DFT results

Within DFT-r2SCAN, zirconium silver fluoride (ZrAgF₆) (Fm3̄m) is found to have a density of 3.488 g/cm³, a mean distance to the nearest neighbour of 2.035 Å, a lattice constant a of 8.417 Å and a mean distance from the Ag site to its 6 nearest neighbours of 2.197 Å.
In2Ga2Al3As7 (R3m) was studied in DFT-PBEsol, where its density equals 4.752 g/cm³, its mean distance to the nearest neighbour equals 2.476 Å, its lattice constant a equals 4.094 Å, its lattice constant c equals 70.38 Å and its mean distance from the As site to its 4 nearest neighbours equals 2.511 Å.
Within DFT-HSE06, Rb₂LiSbF₆ (Fm3̄m) is found to have a density of 4.226 g/cm³, a mean distance to the nearest neighbour of 2.326 Å, a lattice constant a of 8.663 Å and a mean distance from the Sb site to its 6 nearest neighbours of 2.198 Å.
Cd6STe5 (P3m1) was studied in DFT-r2SCAN, where its density equals 5.545 g/cm³, its mean distance to the nearest neighbour equals 2.763 Å, its lattice constant a equals 4.559 Å, its lattice constant c equals 22.37 Å and its mean distance from the Cd site to its 4 nearest neighbours equals 2.796 Å.
Within DFT-r2SCAN, intermetallic WRh₂ (I4/mmm) is found to have a density of 14.93 g/cm³, a mean distance to the nearest neighbour of 2.681 Å, a lattice constant a of 2.762 Å, a lattice constant c of 11.36 Å and a mean distance from the W site to its 12 nearest neighbours of 2.708 Å.
ZnGeAs₂ (zinc germanium arsenide) (R3m) was studied in DFT-r2SCAN, where its density equals 5.245 g/cm³, its mean distance to the nearest neighbour equals 2.421 Å, its lattice constant a equals 4.021 Å, its lattice constant c equals 19.53 Å and its mean distance from the As site to its 4 nearest neighbours equals 2.463 Å. When ZnGeAs2 (I-42d) is measured, the density is 5.26 g/cm³ (298 K, pycnometry).
zinc nitride (ZnN₂) (C2/m) was studied in DFT-r2SCAN, where its density equals 3.702 g/cm³, its mean distance to the nearest neighbour equals 1.589 Å, its lattice constant a equals 2.788 Å, its lattice constant b equals 4.829 Å, its β of the conventional cell equals 90.01 ° and its mean distance from the Zn site to its 10 nearest neighbours equals 2.917 Å.
Within DFT-r2SCAN, intermetallic TaTi₂Mo₃ (I4/mmm) is found to have a density of 9.744 g/cm³, a mean distance to the nearest neighbour of 2.749 Å, a lattice constant a of 4.496 Å, a lattice constant c of 19.03 Å and a mean distance from the Ti site to its 8 nearest neighbours of 2.750 Å.
CeCu2Sn2 (I4/mmm) was studied in DFT-PBEsol, where its density equals 8.185 g/cm³, its mean distance to the nearest neighbour equals 2.712 Å, its lattice constant a equals 4.361 Å, its lattice constant c equals 10.77 Å and its mean distance from the Sn site to its 5 nearest neighbours equals 2.588 Å.
Within DFT-PBEsol, intermetallic Ce₂Pt₄ZnAl₃ (P4̄m2) is found to have a density of 10.94 g/cm³, a mean distance to the nearest neighbour of 2.621 Å, a lattice constant a of 4.118 Å, a lattice constant c of 10.81 Å and a mean distance from the Al site to its first shell of neighbours of 2.510 Å.
Sc₂GeO₄ (Fd3̄m) was studied in DFT-r2SCAN, where its density equals 4.080 g/cm³, its mean distance to the nearest neighbour equals 2.141 Å, its lattice constant a equals 9.035 Å and its mean distance from the O site to its 4 nearest neighbours equals 2.147 Å.
Within DFT-PBEsol, Rb (rubidium) (I4/mmm) is found to have a density of 1.650 g/cm³, a mean distance to the nearest neighbour of 4.818 Å, a lattice constant a of 5.636 Å, a lattice constant c of 5.416 Å and a shortest distance from Rb to another atom of 4.818 Å. In experiments on Rb (bc cubic, Im-3m), the density is 1.53 g/cm³ (293 K).